DFT results

r²SCAN gives Sc3Pd2Al4 (space group C2/m) a shear modulus of 59.8 GPa, a Young's modulus (Y) of 150 GPa, a Poisson ratio of 0.26, a mass density of 4.74 g/cm3, an inverse volume compressibility of 100 GPa and a universal anisotropy index A^U of 0.40.
r²SCAN gives Ga$_{4}$InPt$_{3}$La$_{2}$ (space group No. 115) a shear modulus of 32.5 GPa, a Young's modulus (Y) of 89.1 GPa, a Poisson ratio of 0.37, a mass density of 10.3 g/cm3, an inverse volume compressibility of 113 GPa and a universal anisotropy index A^U of 0.88.